- YAG (Y3Al5O12) (space group Ia-3d), W on Al's site, on the 16a site with 6 O neighbours at a mean 1.92 Å: DFT-HSE06 maximum stable charge state, q_max 3 e
- bulk-phase Ir (space group Fm-3m), etch reaction Ir(s) + Hhfac(g) → Ir(hfac)(g) + 0.5 H2(g): r2SCAN+rVV10 overall reaction energy per atom removed 5.63 eV
- clean Ge(001)-2x1, reaction P (second layer) + Ge (top layer) → P (top layer) + Ge (second layer) (direct exchange between the top two layers; the two bonded atoms swap places directly, with no adatom or vacancy to help), lateral cell area of 2.56 nm²: RPBE//r2SCAN+rVV10 (remark: not checked against measurements; its electronic state is in doubt) barrier height with respect to an intermediate 1.30 eV, backward reaction barrier 1.34 eV, overall kinetic barrier (largest cumulative energy climb between any state and a later one) 1.35 eV
- Cl-covered Si(110), reaction Ge2H6(g) + Cl* → GeH3* + GeH3Cl(g) (exchange with a surface group; the two bonds swap partners) at a surface Si atom, lateral cell area of 1.25 nm²: ωB97M-V//r2SCAN+rVV10 (remark: not checked against measurements; includes the strain of a crowded layer) ΔE_ads before reaction (negative if bound) -0.31 eV, E_rxn (separated products vs. separated reactants) 0.08 eV
- gaseous TiCl(NH3), name: amminechlorotitanium: r2SCAN-D4//ωB97X-D3(BJ) (remark: not checked against measurements; a ground state's spin is unsure; an electronic state is unsure) ionisation energy (vertical) 6.23 eV
- amorphous InGaZnO4 of low density (5.24 g/cm³), In atom (bonded to 5 O at 2.11 to 2.29 Å), defect-free, quenched sample 1: HSE06 on r2SCAN geometries (remark: such values missed their lab check, which had only other elements; a learned potential made the glass) ¹¹⁵In quadrupolar coupling constant C_Q 376 MHz
- bixbyite indium oxide, O_i–O_i pair, charge +1, spin 1/2, about C1 symmetry, nucleus: O with 1 O at 1.33 Å and 2 In at 2.20 to 2.31 Å, part of the defect and with the most spin: r2SCAN on HSE06 geometries (remark: in a test radical the isotropic part was over 25% off the all-electron value) ¹⁷O isotropic hyperfine coupling constant -72.5 MHz, axial component of the ¹⁷O hyperfine tensor, (A∥ − A_iso)/2 -92.1 MHz
- single gas-phase pair of neutral Cr and Cs atoms, lowest-energy electronic solution found, vs. two non-interacting atoms: scalar-relativistic r2SCAN (remark: not checked against measurements) interaction energy at a separation of 0.7 Å 650.0 eV, interaction energy at a separation of 0.8 Å 408.3 eV, interaction energy at a separation of 0.9 Å 264.6 eV, interaction energy at a separation of 1 Å 170.9 eV, interaction energy at a separation of 1.1 Å 111.8 eV, interaction energy at a separation of 1.2 Å 75.36 eV